Calculated properties

Sc₃BSe₆ in P31m by r2SCAN+rVV10 => enthalpy of formation -1.41 eV per atom
Cu₂TiO₃(SeO₃) in P-1 by r2SCAN+rVV10 => enthalpy of formation -1.56 eV per atom
Ca₂LuY₂Co₅C₅ in P-4m2 by DFT (r2SCAN) => enthalpy of formation -0.20 eV per atom
CoNi₂Ge₂ in Pnma by DFT (r2SCAN) => enthalpy of formation -0.20 eV per atom
LaYNi₂Te₅ in P4mm by r2SCAN+rVV10 => enthalpy of formation -0.82 eV per atom
Sn₂WO₇ in P1 by r2SCAN+rVV10 => enthalpy of formation -2.08 eV per atom
Cu₂C in R-3m by DFT (r2SCAN) => enthalpy of formation 0.05 eV per atom
HoMnPS in P3m1 by r2SCAN+rVV10 => enthalpy of formation -1.50 eV per atom
YMo₂N₅ in P-1 by DFT (r2SCAN) => enthalpy of formation -0.78 eV per atom
LiNi₂B₂ in P4/mbm by DFT (PBEsol) => enthalpy of formation -0.26 eV per atom
LaSc2Ge3 in P-1 by DFT (r2SCAN) => enthalpy of formation -0.90 eV per atom
Ca2ScAsS2 in I4/mmm by r2SCAN+rVV10 => enthalpy of formation -2.13 eV per atom
ZrB₈ in R-3m by DFT (r2SCAN) => enthalpy of formation -0.19 eV per atom
Cs₄Ag₂WSiS₈ in C2 by hybrid DFT (HSE06) => enthalpy of formation -0.95 eV per atom
ordered Sn₀.₂₅Si₀.₇₅ in C2 by DFT (r2SCAN) => enthalpy of formation 0.05 eV per atom
MoAs in P-6m2 by r2SCAN+rVV10 => enthalpy of formation -0.29 eV per atom
Cu₂IrO₄ in P2/m by DFT (r2SCAN) => enthalpy of formation -0.80 eV per atom
VO₂F in P1 by SCAN => enthalpy of formation -2.65 eV per atom
Lu₂MoO₅ in C2/m by DFT (r2SCAN) => enthalpy of formation -3.16 eV per atom
Bi2TeSe6 in P21 by r2SCAN+rVV10 => enthalpy of formation -0.23 eV per atom
V₄ZnSi₃ in I4/mmm by DFT (r2SCAN) => enthalpy of formation -0.27 eV per atom
InGeSi in P2/m by DFT (r2SCAN) => enthalpy of formation 0.03 eV per atom
MgRu₅ in P6₃/mcm by DFT (r2SCAN) => enthalpy of formation 0.21 eV per atom
In₄SnSb₂Se in I-42m by r2SCAN+rVV10 => enthalpy of formation -0.24 eV per atom
MgCN₂ in P6₃/mmc by r2SCAN+rVV10 => enthalpy of formation -0.79 eV per atom [lab value: MgCN2 (R-3m): formation enthalpy = -60.3 kcal/mol (298 K)]
Fe3Co2Si2 in P-4m2 by DFT (r2SCAN) => enthalpy of formation -0.21 eV per atom
CaB₂O₄ in P2₁ by DFT (r2SCAN) => enthalpy of formation -2.88 eV per atom [lab value: CaB2O4 (orthorhombic, Pbcn): formation enthalpy = -2031 kJ/mol]
FeP₃N₆ in Ibam by r2SCAN+rVV10 => enthalpy of formation -0.46 eV per atom
YBiOS₂ in P4/nmm by vdW-DF3-opt2 => enthalpy of formation -1.86 eV per atom
ScNiCuAl in F-43m by DFT (r2SCAN) => enthalpy of formation -0.51 eV per atom
ordered Sc₀.₅Ga₀.₅N in R-3m by DFT (r2SCAN) => enthalpy of formation -1.14 eV per atom
YNbO₄ in I4₁/amd by DFT (r2SCAN) => enthalpy of formation -3.34 eV per atom